Simulation summary

A N–Al defect pair (N_O–Al_Ge) in tetragonal germanium oxide (charge +1, spin 1/2, about C1 symmetry, nucleus: Al with 5 O at 1.76 to 1.97 Å and 1 N at 1.89 Å, part of the defect, 1.89 Å from the atom with the most spin) was studied in DD-PBE0 on HSE06 geometries (remark: this charge is never the stable one; the isotropic part lacks core polarization), where its ²⁷Al Fermi contact coupling A_iso equals -14.1 MHz and its ²⁷Al anisotropic hyperfine constant b (A∥ = a + 2b) equals 1.90 MHz.
A Cu–La defect pair (Cu_i–La_Hf) in monoclinic hafnium dioxide (#14) (total spin moment of 1 μB in the +1 charge state and 0 μB in the 0 charge state) was studied in HISS + one-dimensional multiphonon theory with HSE06 coupling (remark: one vibration describes it poorly; the host also self-traps holes; from an extrapolated curve; depends on where the coupling is taken; such values missed their lab check badly, and real capture can be far faster), where its σp(T = 300 K) for direct multiphonon capture of a hole at a defect of charge 0 equals 2.9e-20 cm².
Within B2GP-PLYP-D3(BJ)//ωB97X-D3(BJ), the free-molecule process MoO2Cl2(thf) + e⁻ → MoOCl2(thf)⁺ + O⁻ + e⁻ (thf: tetrahydrofuran) (remark: not checked against measurements) is found to have a thermodynamic threshold (T = 0 K) of 11.58 eV.
As on Si's site next to Ga on Si's site in α-quartz SiO2 (P3221) (charge -1, spin 1/2, about C1 symmetry, nucleus: O with 1 Si at 1.62 Å and 1 As at 1.75 Å, 1.75 Å from the atom with the most spin) was studied in r2SCAN on HSE06 geometries (remark: this charge is never the stable one; in a test radical the isotropic part was over 25% off the all-electron value), where its ¹⁷O isotropic hyperfine coupling constant equals -41.8 MHz and its A_dip(¹⁷O) (A∥ = A_iso + 2A_dip) equals -7.12 MHz.